Calculations on the reaction MoCp2* + O* → Mo(cyclo[CCHCHCHCH])(Cp)* + OH* on Mo(110) with r2SCAN+rVV10//rev-vdW-DF2 (remark: the same calculation in rev-vdW-DF2 missed its lab check) yield an activation energy E_a (reference: reactants adsorbed separately) of 1.54 eV.
With r2SCAN+rVV10, we obtain for a free-standing (101) film of 6 cation layers cut from rutile (P42/mnm) GeO2 (2×1 cell, with 5 H2O taken up on each face per 46 Å² cell) (remark: not checked against measurements; some molecules are loosely bound and turn easily; sensitive to the arrangement of H; the k-mesh can miss a band edge) an electron affinity measured from the bulk E_C to the mean of the two surface vacuum levels of 4.49 eV.
Calculations on an O atom (bonded to 1 In and 2 Ga; 2.93 Å from the defect) at an O vacancy (charge +2; the missing O was bonded to 1 Ga and 2 Zn; nearest metals Zn at 2.4 Å, Zn at 2.5 Å, Ga at 3.0 Å, Zn at 3.6 Å and Zn at 3.6 Å) in a-In–Ga–Zn–O with cation ratio In:Ga:Zn = 1:1:2 with LAK on r2SCAN geometries (remark: such values missed their lab check; a learned potential made the glass) yield a C_Q (e²qQ/h) of ¹⁷O of 4.37 MHz.
Calculations on the reaction AlH(acac)* → AlH* + acac* on Al/Ni-terminated NiAl(110) (acac: acetylacetonate) with rev-vdW-DF2 yield a stretched Al-O bond length in the TS geometry (bond breaking) of 2.68 angstrom, an abs(ν_imag) at the TS, rigid slab of 110 cm⁻¹, a net Bader charge of the adsorbate at the transition state of -0.20 e and a change in forward activation energy on including zero-point energy of -0.07 eV.
With r2SCAN+rVV10, we obtain for a surface O atom (bonded to Si, and to Hf of the adsorbate; 0.4 Å below the adsorbate-free surface's top heavy atom) beside the adsorbed product of the step O-Hf(NEtMe)2(OH)* + H2O → O-Hf(NEtMe)(OH)2* + HNEtMe (earlier: Hf(NEtMe)4 binds at O-H and loses NEtMe as HNEtMe, then H2O replaces the grafted group's NEtMe with OH, releasing HNEtMe) on α-cristobalite SiO2(101) with 4.9 single silanols per nm² (coverage 0.61 per nm²) (remark: the product may have lower forms) an O–Si bond length of 1.60 angstrom and a substrate–adsorbate bond distance d(O–Hf) of 1.95 angstrom.
Calculations on the reaction aniline → NHPh* + H* (by N-H scission, opening one of the surface's Si-Si bonds) on hydrogen-terminated silicon (110) surface with one H atom on each topmost Si (lateral cell area: 1.25 nm²) with rev-vdW-DF2//r2SCAN+rVV10 (remark: r2SCAN+rVV10 missed its lab check on barriers) yield an E_TS − E_IS, with the adsorbed state as initial state (IS) of 1.51 eV and an E_TS relative to the separated reactants of 1.03 eV.
Calculations on the gas-phase dissociative electron attachment e⁻ + IrO3 → IrO2 + O⁻ with PBE0-D3(BJ)//ωB97X-D3(BJ) (remark: not checked against measurements) yield a thermochemical reaction threshold ΔE(0 K) of 3.02 eV.
With r2SCAN meta-GGA, we obtain for a Zn atom (bonded to 4 O; 2.56 Å from the defect) at interstitial H (charge +1; as a hydroxyl; nearest metals Ga at 2.4 Å, Zn at 2.5 Å, Zn at 2.6 Å, Zn at 3.1 Å and Ga at 3.2 Å) in a-In–Ga–Zn–O with cation ratio In:Ga:Zn = 5:1:3 (remark: such values missed their lab check; a learned potential made the glass; includes a lasting rearrangement of the glass) a C_Q(⁶⁷Zn) of 19.4 MHz and a quadrupole asymmetry parameter η of 0.22.
With ωB97X-V, we obtain for the vapor-phase oxidative addition (OA) step Ru(C₆H₆) + SiH₂Cl₂ → Ru(SiH₂Cl)(C₆H₆)Cl a Hirshfeld atomic charge on ruthenium in reactant 1 of 0.20 e.
Calculations on the gas-phase reaction Si(CH3)2(N(CH3)2)2 + Si(NH2)(OSiH3)3 → Si(CH3)2(N(CH3)2)(NHSi(OSiH3)3) + HN(CH3)2 (second reactant: a molecular model of an amino group on oxide; surface modeled: silicon oxynitride) with ωB97X-D3(BJ) yield a change in entropy from reactants to products at 298 K and 1 bar of -50.9 J/(mol K) and a zero-point vibrational energy contribution to the heat of reaction of 6.9 kJ/mol.
With RPBE//r2SCAN+rVV10, we obtain for the etch step (*NH)2(*O)Si(OH) + HF(g) + H2O(g) → (*NH)(*O)SiF(OH) + *NH2 + H2O(g) (HF breaking the Si-N back bond, with H2O as the proton's relay) on amorphous Si₂N₂O surface bearing 1.7 NH₂ groups, 3.4 OH groups and 3.4 NH groups per square nanometer (attack on the 1.73 Å bond of the Si with pre-reaction bonds to O (1.62, 1.66 Å) and N (1.70, 1.73 Å), in a cell of 1.18 nm²) (remark: r2SCAN+rVV10 missed its lab check on barriers; its edge-sharing tetrahedra may be unusually reactive; one patch of a glass that a learned potential made; one site of one small amorphous model; the surface is metastable, as it has a lower form) an E(TS) − E(adsorbed reactants) of 1.47 eV, a TS energy relative to isolated reactants of 0.78 eV and an activation energy of the reverse reaction starting from the adsorbed products of 1.62 eV.
Calculations on tetragonal (P42/nmc) HfO2 with Al on 6.25% of the cation sites and compensating vacancies on 1.56% of the O sites (clamped to the polar phase's (001) plane at -2% biaxial strain, in its own lowest orientation, one quasi-random Hf30Al2O63 cell) with r2SCAN+rVV10 (remark: not checked against measurements; the tetragonal cell is distorted, and is tetragonal only on average) yield a calculated electronic band gap (counting any defect levels) of 4.68 eV.